Computed values

## Ta at the Σ5 (310)[001] symmetric tilt grain boundary in bcc Mo, substituting for Mo 1.2 Å from the boundary plane, one solute atom per 0.78 nm²
r2SCAN meta-GGA results
remark: this method missed its lab check
E_seg relative to a substitutional site in bulk Mo (negative if bound): 0.20 eV